monoclinic Ca2Pt2In in C2/c, monoclinic, r2SCAN structure, axes b < c < a by HSE06 hybrid DFT -> average carrier speed at the Fermi level 6.21 ×10⁵ m/s
FeAl6 in Cmcm, r2SCAN structure, axes b < a < c by LAK -> average carrier speed at the Fermi level 5.00 ×10⁵ m/s
hexagonal close-packed sodium, r2SCAN structure by r2SCAN meta-GGA -> average carrier speed at the Fermi level 10.9 ×10⁵ m/s
NaCl-type yttrium bismuthide, r2SCAN structure by r2SCAN meta-GGA (remark: without dispersion, so weakly bound layers or chains may lie too far apart) -> average carrier speed at the Fermi level 7.02 ×10⁵ m/s
LaCu4P3 in P4/nmm, r2SCAN structure by DFT (PBEsol) -> average carrier speed at the Fermi level 5.95 ×10⁵ m/s
orthorhombic ReCoB in Pnma, orthorhombic, r2SCAN structure, axes b < a < c by r2SCAN meta-GGA -> average carrier speed at the Fermi level 2.43 ×10⁵ m/s
hexagonal Nb5Ge3 in P63/mcm, hexagonal, r2SCAN structure by r2SCAN meta-GGA -> average carrier speed at the Fermi level 2.69 ×10⁵ m/s
B20 PtGa, r2SCAN structure by DFT (PBEsol) -> average carrier speed at the Fermi level 5.48 ×10⁵ m/s
inverse perovskite Ca3TlN, r2SCAN structure by r2SCAN with spin–orbit coupling -> average carrier speed at the Fermi level 4.04 ×10⁵ m/s
Chevrel LiMo6S8, r2SCAN structure by DFT (PBEsol) -> average carrier speed at the Fermi level 2.17 ×10⁵ m/s
PtHg2 in P4/mmm, r2SCAN structure by DFT (PBEsol) (remark: the lattice has imaginary phonons at 295 K in one or more functionals) -> average carrier speed at the Fermi level 10.9 ×10⁵ m/s
orthorhombic IrGa2 in Cmcm, orthorhombic, r2SCAN structure, axes a < c < b by r2SCAN with spin–orbit coupling -> average carrier speed at the Fermi level 8.32 ×10⁵ m/s
tetragonal Hf2Hg in I4/mmm, tetragonal, r2SCAN structure by HSE06 hybrid DFT (remark: the lattice has imaginary phonons at 295 K in one or more functionals) -> average carrier speed at the Fermi level 6.16 ×10⁵ m/s
LuPt2Si2 in I4/mmm, r2SCAN structure by HSE06 hybrid DFT -> average carrier speed at the Fermi level 6.89 ×10⁵ m/s
hexagonal YPdAl, r2SCAN structure by LAK -> average carrier speed at the Fermi level 5.07 ×10⁵ m/s
inverse perovskite Sc3InN, r2SCAN structure by r2SCAN with spin–orbit coupling -> average carrier speed at the Fermi level 3.56 ×10⁵ m/s